{"formula": "graphite contact to 1L α-In₂Se₃ (tetrahedral In down)", "xc": "r²SCAN+rVV10 with HSE06 band edges", "remark": "this method failed a lab check: a barrier's change between two contacts, against spectra", "n-SBH [eV]": 0.523, "p-SBH [eV]": 1.015}
{"formula": "Ti₂Pd on H-terminated diamond (100)", "xc": "r²SCAN with HSE06 band edges", "remark": "this method failed its lab check", "n-SBH [eV]": 4.53, "p-SBH [eV]": 0.77}
{"formula": "amorphous Si0.8Sr0.2O1.8 on 3C-SiC", "xc": "r²SCAN with hybrid band edges", "remark": "a learned potential made the glass; this method failed its lab check", "conduction-band offset ΔEc (insulator relative to the semiconductor) [eV]": 3.505, "valence-band offset ΔEv (hole barrier) [eV]": 2.468}
{"formula": "W(110) on Ca-ended CaZrO3(010) (orthorhombic perovskite structure)", "xc": "r²SCAN+rVV10 with HSE06 band edges", "n-SBH [eV]": 1.24}
{"formula": "Pm-3m Fe4N(110) on Fd-3m La2Hf2O7(110)", "xc": "r²SCAN+rVV10 with HSE06 band edges", "remark": "this method failed a lab check: a barrier's change between two metals on one substrate", "n-SBH [eV]": 1.76, "p-SBH [eV]": 4.15}
{"formula": "LaPO₄ (010)/Cu (111) interface", "xc": "r²SCAN+rVV10 with HSE06 band edges", "n-SBH [eV]": 3.62}
{"formula": "C15 YRh₂ (110)/tetragonal HgCdTe₂ (112) [zincblende (110)] interface", "xc": "r²SCAN+rVV10 with HSE06 band edges", "remark": "this method failed a lab check: a barrier's change between two metals on one substrate", "n-SBH [eV]": -0.20, "p-SBH [eV]": 0.63}
{"formula": "polar orthorhombic hafnia-structured ZrO₂ (210)/Ag (001) interface", "xc": "r²SCAN+rVV10 with HSE06 band edges", "n-SBH [eV]": 2.00}
{"formula": "L12 CuAu₃ (100)/tetragonal ZrO₂ (001) interface", "xc": "r²SCAN+rVV10 with HSE06 band edges", "remark": "this method failed a lab check: a barrier's change between two metals on one substrate", "n-SBH [eV]": 1.42, "p-SBH [eV]": 4.27}
{"formula": "δ-NbN (100)/orthorhombic TiP₂S₆ (110) interface", "xc": "r²SCAN+rVV10 with HSE06 band edges", "remark": "this method failed a lab check: a barrier's change between two metals on one substrate", "n-SBH [eV]": 0.35, "p-SBH [eV]": 1.98}
{"formula": "P6422 TaSi2(10-10) on Im-3 IrP3(110)", "xc": "r²SCAN+rVV10 with HSE06 band edges", "remark": "this method failed a lab check: a barrier's change between two metals on one substrate", "n-SBH [eV]": 1.06, "p-SBH [eV]": -0.36}
{"formula": "P63/mmc Re(10-11) on R-3 MgTiO3(01-12)", "xc": "r²SCAN+rVV10 with HSE06 band edges", "remark": "this method failed a lab check: a barrier's change between two metals on one substrate", "n-SBH [eV]": 1.48, "p-SBH [eV]": 3.78}
{"formula": "P21/m Ir4Si5(100) on F-43m InAs(110)", "xc": "r²SCAN+rVV10 with HSE06 band edges", "remark": "this method failed a lab check: a barrier's change between two metals on one substrate", "n-SBH [eV]": -0.25, "p-SBH [eV]": 0.55}
{"formula": "P63/mmc Zn(0001) on P42/mnm NiF2(110)", "xc": "r²SCAN+rVV10 with HSE06 band edges", "remark": "this method failed a lab check: a barrier's change between two metals on one substrate", "n-SBH [eV]": 2.05, "p-SBH [eV]": 3.94}
{"formula": "Pm-3m ScPt3(111) on P-3m1 SrMg2N2(0001)", "xc": "r²SCAN+rVV10 with HSE06 band edges", "remark": "this method failed a lab check: a barrier's change between two metals on one substrate", "n-SBH [eV]": 1.90, "p-SBH [eV]": 1.05}
{"formula": "NbTe₂ on Si (100)", "xc": "r²SCAN with HSE06 band edges", "remark": "this method failed its lab check", "n-SBH [eV]": 0.43, "p-SBH [eV]": 0.69}